{"compound": "1T-HfS2", "space_group": "#164", "system": "Ag_Hf", "method": "r²SCAN+rVV10 with HSE06 band edges", "remark": "less sure for a partly filled d or f shell; a lower state may be missing", "transition level above valence band (-1/-2) [eV]": 0.94, "transition level below conduction band (-1/-2) [eV]": 0.92, "transition level above valence band (-2/-3) [eV]": 1.39, "transition level below conduction band (-2/-3) [eV]": 0.47}
{"compound": "N vacancy with added 2 F near the interface of pseudomorphic Al0.25Ga0.75N on GaN(0001)", "system": "1.6 Å into the GaN from interface 1, the Ga face, (0001), of GaN against Al0.25Ga0.75N", "method": "HISS", "remark": "one site in one model; not checked against measurements", "passivation reaction energy (negative if exothermic) exchanging atoms with F2 molecules (Fermi level at mid-gap of GaN) [eV]": -7.38, "passivation reaction energy (negative if exothermic) from 2 HF, releasing H2 (Fermi level at mid-gap of GaN) [eV]": -1.30}
{"compound": "single adsorbed platinum atom on (111)-oriented nickel strained 1.5% in biaxial tension", "method": "RPBE", "remark": "the same calculation in r2SCAN+rVV10 missed its lab check on metal adatoms; one such structure, met by chance", "adsorption energy from the free atom, once it has entered or rearranged the surface [eV]": -4.503}
{"compound": "TS3, aqueous H2O2 attack on the Ta-O bond of TaO(OH)2-OTaO(OH)2 (Ta2O5 cluster), O-O bond of H2O2 retained", "system": "3 further explicit waters, etchant at 1 mol/L, a path on which the metal first binds the new group; at this point: 2 H transfers", "method": "B3LYP-D4/C-PCM", "Ta-O distance (bond to the leaving group) [Å]": 1.998, "magnitude of the imaginary frequency [cm-1]": 354}
{"compound": "TaC", "space_group": "#225", "system": "Cd diffusion via vacancies, on Ta's site, paired with a vacancy of Ta", "method": "r2SCAN", "remark": "this method missed its lab check; an upper bound", "activation energy of diffusion at a fixed vacancy concentration [eV]": 5.20}
{"compound": "amorphous In-Zn-O with In:Zn = 1:5", "system": "O atom (bonded to 2 In and 2 Zn; 2.97 Å from the defect) at an O vacancy holding two H (charge 0; as two H on metals; the missing O was bonded to 4 Zn; nearest metals Zn at 1.7 Å, Zn at 2.0 Å, Zn at 2.1 Å, Zn at 2.6 Å and In at 3.1 Å)", "method": "r2SCAN", "remark": "such values missed their lab check; a learned potential made the glass", "quadrupole coupling C_Q of ¹⁷O [MHz]": 2.59, "field-gradient asymmetry η": 0.46}
{"compound": "aqueous conversion of [Cu(C4H4O4)(H2O)]⁻ (distorted T-shaped, singlet, ligand bound by 2 carboxyl O) to [Cu(C4H4O4)(H2O)2]⁻ (T-shaped, singlet, ligand bound by 1 carboxyl O)", "system": "balanced by liquid water; ligand, in any protonation state: succinate", "method": "ωB97M-V/SMD//B3LYP-D4 with no outer waters", "remark": "not checked against measurements", "standard Gibbs energy change at 25 °C [kJ/mol]": 16.4}
{"compound": "rutile TiO2", "system": "Tc_Ti, charge -2, spin 3/2, about Cs symmetry, nucleus: Ti with 6 O at 1.87 to 2.02 Å, 3.56 Å from the atom with the most spin", "method": "PBEsol on HSE06 geometries", "remark": "this charge is never the stable one", "net spin on the atom (in its Voronoi cell) [electrons]": 0.165}
{"compound": "Ce-substituted InGaZnO4 (R3m, 11.1% of the Zn sublattice, 1.4×10²¹ cm⁻³)", "system": "crystal with Ga and Zn in separate layers, periodic array of neutral dopants, at the undoped r2SCAN lattice, no spin-orbit coupling", "method": "LAK on r²SCAN geometries", "remark": "not checked against measurements", "Fermi level above the conduction band edge (undoped host with as many electrons in rigid bands) [eV]": 1.309, "density of states at the Fermi level (undoped host with as many electrons in rigid bands) [per eV per cm³]": 2.1e+21}
{"compound": "CdSe", "space_group": "#216", "system": "in tension along [111], other stresses relaxed", "method": "HSE06 on r²SCAN geometries", "remark": "on a coarse k-mesh that may miss the band edges", "band gap (at r2SCAN's highest stress) [eV]": 0.81}
{"compound": "amorphous Ga-Zn-O with Ga:Zn = 5:1", "system": "Ga atom (bonded to 4 O; 3.82 Å from the defect) at interstitial H (charge -1; as a hydroxyl; nearest metals Ga at 2.3 Å, Ga at 2.5 Å, Ga at 2.6 Å, Zn at 2.7 Å and Ga at 2.9 Å)", "method": "r2SCAN", "remark": "such values missed their lab check; a learned potential made the glass; metals trap two of the electrons", "quadrupole coupling C_Q of ⁷¹Ga [MHz]": -11.3, "field-gradient asymmetry η": 0.13}
{"compound": "a-InGaZnO (In:Ga:Zn = 2:3:1)", "system": "O atom (bonded to 1 Ga and 2 Zn; 3.08 Å from the defect) at an O vacancy (charge +2; the missing O was bonded to 2 In and 1 Ga; nearest metals In at 1.7 Å, Ga at 2.1 Å, In at 2.5 Å, Ga at 2.8 Å and Zn at 3.0 Å)", "method": "LAK on r²SCAN geometries", "remark": "such values missed their lab check; a learned potential made the glass; includes a lasting rearrangement of the glass", "quadrupole coupling C_Q of ¹⁷O [MHz]": 6.30}
{"compound": "WS2", "space_group": "#194", "system": "2H polytype, in tension along [2-1-10], other stresses relaxed", "method": "r²SCAN+rVV10", "remark": "the structure may change to another form before the highest stress", "gap between the layers (at 20% tensile strain) [Å]": 2.942, "gap between the layers (at 22.5% tensile strain) [Å]": 2.923, "gap between the layers (at 25% tensile strain) [Å]": 2.920}
{"compound": "rutile SnO2", "space_group": "#136", "system": "In_Sn-In_Sn complex, charge +1, spin 3/2, about C1 symmetry, nucleus: Sn with 6 O at 2.00 to 2.13 Å, 2.13 Å from the atom with the most spin", "method": "DD-PBE0 on HSE06 geometries", "remark": "a lower, rearranged state exists; a state with opposed spins is lower; the ground state is unsure; the isotropic part lacks core polarization", "isotropic ¹¹⁹Sn hyperfine coupling a [MHz]": 48.0, "axial ¹¹⁹Sn hyperfine coupling b (A∥ = a + 2b) [MHz]": 1.95}
{"compound": "bare Pt(111)", "system": "O atom (bonded to 3 Pt of the surface) of adsorbed atomic O, coverage 0.94 per nm²", "method": "RPBE ΔSCF on r²SCAN+rVV10 geometries", "core-level O 1s binding energy (from the Fermi level, calibrated to one measured line) [eV]": 530.06}
{"compound": "CH3CH2OH(ads) → CH3CH2O(ads) + H(ads) on MeCp-covered Rh(111) (1.9 MeCp/nm²)", "system": "1.57 nm² cell", "method": "harmonic transition-state theory on optB88-vdW//rev-vdW-DF2", "remark": "the same calculation in rev-vdW-DF2 missed its lab check on clean surfaces' barriers; any barrier to entering the layer is left out", "log10 of the reaction probability per collision from the gas (300 °C, if the layer doesn't block it)": -1.6}